formula	space group	functional	mean density of states in a window of roughly ±0.4 eV centred on E$_F$ [states/eV per atom]
Ba4Sn2Bi5	P2/m	HSE06	0.379